First-principles data

When orthorhombic Mg6CdZnO8 (Cmmm, No. 65) is calculated with MACE-MPA-0 (machine-learned potential), the minimum optical phonon frequency ω_min at the Γ point (imaginary modes negative) is 108.4 cm⁻¹. When monoclinic zirconium diselenide (P2_1/c, No. 14) is calculated with PET-OMat-S (machine-learned potential), the minimum optical phonon frequency ω_min at the Γ point (imaginary modes negative) is 37.60 cm⁻¹. We ran MACE-MPA-0 (machine-learned potential) on tetragonal ScHfCu2 (P4/mmm, No. 123) (+0.5% [100] uniaxial strain) and found that its minimum optical phonon frequency ω_min at the Γ point (imaginary modes negative) is 94.81 cm⁻¹. We ran r2SCAN on CaMg2Bi2 (P-3m1) and found that its minimum optical phonon frequency ω_min at the Γ point (imaginary modes negative) is 58.69 cm⁻¹. We ran PBEsol+U on cubic calcium titanium oxide (Pm-3m, No. 221) (under 8 GPa) and found that its minimum optical phonon frequency ω_min at the Γ point (imaginary modes negative) is -73.66 cm⁻¹. When B2 silver monofluoride (under biaxial strain of +2% in the (001) plane) is calculated with PET-OMat-S (machine-learned potential), the minimum optical phonon frequency ω_min at the Γ point (imaginary modes negative) is 99.51 cm⁻¹. We ran PBEsol on SrLaInO4 (I4mm) and found that its minimum optical phonon frequency ω_min at the Γ point (imaginary modes negative) is -101.9 cm⁻¹, its direction-averaged optical dielectric constant is 4.536, its orientationally averaged refractive index in the long-wavelength limit is 2.130 and its birefringence n∥ − n⊥ relative to the optic axis is 0.077. When tetragonal BaSrZr2O6 (P4/mmm, No. 123) is calculated with MACE-MPA-0 (machine-learned potential), the minimum optical phonon frequency ω_min at the Γ point (imaginary modes negative) is -58.39 cm⁻¹.